DFT results

(111) face-centered cubic Pd surface, 9.0 Å thick; DFT (r2SCAN); density of states within about 0.2 eV of the Fermi energy 2.058 states/eV per atom
(010) W3GeSi5 surface (space group Fmm2, orthorhombic), 13.7 Å thick; DFT (PBEsol); density of states within about 0.2 eV of the Fermi energy 0.469 states/eV per atom
Bi, (11-20)-oriented slab, around 14 angstroms thick, outermost bismuth swapped out for germanium; DFT (PBE) (remark: doubtful); density of states within about 0.2 eV of the Fermi energy 0.265 states/eV per atom
BaPtSi3 (space group I4mm), (100) surface, 6.6 Å film; DFT (PBEsol) (remark: doubtful); density of states within about 0.2 eV of the Fermi energy 0.525 states/eV per atom
(10-10) TiNbRu4Al2 surface (space group R-3m, rhombohedral), 5.0 Å thick; DFT (PBE); density of states within about 0.2 eV of the Fermi energy 0.793 states/eV per atom
ZnO, (10-10)-oriented slab, around 8 angstroms thick, outermost oxygen swapped out for tellurium; PBEsol+D3; density of states within about 0.2 eV of the Fermi energy 0.163 states/eV per atom
NaTl (space group Fd-3m), (001) surface, 13.4 Å film; DFT (PBEsol) (remark: doubtful); density of states within about 0.2 eV of the Fermi energy 0.571 states/eV per atom
(111) Mg3Sn surface (space group Pm-3m, cubic), 7.7 Å thick; DFT (PBEsol) (remark: doubtful); density of states within about 0.2 eV of the Fermi energy 0.440 states/eV per atom
(001) ordered Zr0.2Ti0.8N surface (space group Immm, orthorhombic), 7.6 Å thick; DFT (r2SCAN); density of states within about 0.2 eV of the Fermi energy 0.517 states/eV per atom
(010) ordered Ta0.5Nb0.5 surface (space group Cmmm, orthorhombic), 13.9 Å thick; DFT (r2SCAN); density of states within about 0.2 eV of the Fermi energy 1.283 states/eV per atom
Ti2BC (space group P21/m); DFT (PBE); density of states within about 0.2 eV of the Fermi energy 0.415 states/eV per atom
(100) Hf5ZrN6 surface (space group C2/m, monoclinic), 14.5 Å thick; DFT (PBE); density of states within about 0.2 eV of the Fermi energy 0.383 states/eV per atom
(0001) rhombohedral Sb surface, 7.4 Å thick; DFT (PBE) (remark: doubtful: the k-mesh, or the interpolation on it, may be too coarse); density of states within about 0.2 eV of the Fermi energy 0.093 states/eV per atom
NbW3S8 (space group Cm), sheet, 1 layer; r²SCAN+rVV10; density of states within about 0.2 eV of the Fermi energy 0.287 states/eV per atom
PdAu, (11-20)-oriented slab, ~7 Å slab cut parallel to {110} of the cubic parent structure, with Pt occupying the outermost Pd sites; DFT (r2SCAN) (remark: doubtful); density of states within about 0.2 eV of the Fermi energy 0.823 states/eV per atom
(11-20) MoN surface (space group P6_3/mmc, hexagonal), 7.0 Å thick; DFT (PBE); density of states within about 0.2 eV of the Fermi energy 0.591 states/eV per atom